Simulation summary

trigonal Sr$_3$Mn$_2$NbO$_9$ [P$\bar{3}$m1, #164] by r²SCAN+U (remark: has imaginary modes; without LO-TO splitting) => highest-frequency Γ mode without LO–TO splitting 846 cm-1